Calculated properties

At the r2SCAN+rVV10 level, a tetragonal Sn (101)/hexagonal AuSn (10-10) junction, coincidence cell 2 shows a work of separation (WoS) of 1.04 J/m², a smallest cross-interface atomic separation of 2.85 Å and a V_CPD of 0.00926 eV.
According to r2SCAN+rVV10, a rhombohedral Ag3AsSe3 (11-20)/trigonal BaMg2P2 (10-11) junction, coincidence cell 2 has a work of separation (WoS) of 0.869 J/m², a smallest cross-interface atomic separation of 2.44 Å and an interface dipole (ID) of 1.49 eV.
At the r2SCAN+rVV10 level, Fm-3m Al(110) on Pnma LaGaO3(100) (remark: this method failed a lab check: work of separation) shows a work of separation (WoS) of 1.83 J/m².
According to r2SCAN+rVV10, Fm-3m TiN(100) on P63/mmc Cr2AlC(10-10) has a work of separation (WoS) of 1.26 J/m², a smallest cross-interface atomic separation of 1.94 Å and a V_CPD of -1.63 eV.
At the r2SCAN+rVV10 level, a cubic RuSi (100)/anti-Ruddlesden-Popper Ca4P2O (001) junction shows a work of separation (WoS) of 2.57 J/m², a smallest cross-interface atomic separation of 2.37 Å and an interface dipole (ID) of 1.70 eV.
At the r2SCAN+rVV10 level, an orthorhombic Ti3B4 (001)/cubic CdSe (110) junction (remark: this method failed a lab check: work of separation) shows a work of separation (WoS) of 1.74 J/m².
At the r2SCAN+rVV10 level, Fm-3m HfN(100) on P42/mnm MgF2(100) (remark: this method failed a lab check: work of separation) shows a work of separation (WoS) of 0.866 J/m².
According to r2SCAN+rVV10, R-3m LaCuO2(11-20) on P63mc CdS(10-10) has a work of separation (WoS) of 0.735 J/m², a smallest cross-interface atomic separation of 2.28 Å and an interface dipole (ID) of -1.85 eV.